{"compound": "cubic PdBi2", "space_group": "Pa-3", "system": "compare: structure", "method": "PBEsol against the same structure", "PBEsol energy relative to the lower-energy structure in its trial report [meV per atom]": 60}
{"compound": "Rh2As", "space_group": "Pnma", "system": "compare: structure", "method": "PBEsol against the same structure", "PBEsol energy relative to the lower-energy structure in its trial report [meV per atom]": 62}
{"compound": "rhombohedral NaSbO3", "space_group": "R-3c", "system": "compare: structure", "method": "PBEsol against the same structure", "PBEsol energy relative to the lower-energy structure in its trial report [meV per atom]": 81}
{"compound": "hexagonal HfIrSi", "space_group": "P-62m", "system": "compare: structure", "method": "PBEsol against the same structure", "PBEsol energy relative to the lower-energy structure in its trial report [meV per atom]": 32}
{"compound": "monoclinic Sr(OH)2·H2O", "space_group": "Pm", "system": "compare: structure", "method": "PBEsol against the same structure", "PBEsol energy relative to the lower-energy structure in its trial report [meV per atom]": 26}
{"compound": "hexagonal ScPdAs", "space_group": "P-62m", "system": "compare: structure", "method": "PBEsol against the same structure", "PBEsol energy relative to the lower-energy structure in its trial report [meV per atom]": 13}
{"compound": "tetragonal BaMg2Sb2", "space_group": "I4/mmm", "system": "compare: structure", "method": "PBEsol against the same structure", "PBEsol energy relative to the lower-energy structure in its trial report [meV per atom]": 29}